First-principles data

Compound; Case; Theory; Remark; Adsorption energy of the reacted state relative to the gas-phase molecule (negative if exothermic) [eV]
Hf(OiPr)4 adsorbed on amorphous SiO2 with 4.1 Si-CH3 per nm²; coverage 0.34 per nm², reacted: split into HfC9H21O3 (on O) and C3H7O (on Si), 1 Hf-O bond opened; ωB97M-V//r²SCAN+rVV10; "not checked against measurements; one small patch, and a learned potential made the glass; counts from the monomer, though the vapour can be largely dimers; other products may be lower"; -1.65
NO on Si(111) terminated by one CH₃ group per surface Si atom; coverage 0.87 per nm², reacted: split into N (on Si) and O (on Si), 1 N-O bond opened; HSE06-D3//r²SCAN+rVV10; "not checked against measurements; other products may be lower"; -3.94